DFT results

Calculations on zinc metagermanate ilmenite with HSE06 yield a net magnetic moment μ of 0.0 μB/atom.
Calculations on InAuTi₆ (Fm-3m) with r²SCAN yield a net magnetic moment μ of 1.0 μB/atom.
Calculations on LuCaNaH₆ (P-6) with r²SCAN yield a net magnetic moment μ of 0.0 μB/atom.
Calculations on NaSi2N3 (Imm2) with HSE06 yield a net magnetic moment μ of 0.0 μB/atom.